Formula & Symmetry & Case & Theory & Computed smallest valence-to-conduction band gap at the same k-point [eV] \\
\hline
BrClCs₂ & C2/m & (001) biaxial strain, ε = -0.8% & HSE06@PBE & 5.552 \\
AlIn₃N₄ & P-43m & - & HSE & 1.507 \\
O₆PbSrZr₂ & Amm2 & same cell size and shape as BaSrZr₂O₆ & r²SCAN & 4.047 \\
CdS₃Zn₂ & I-4m2 & (001) biaxial strain, ε = +2% & r²SCAN & 2.008 \\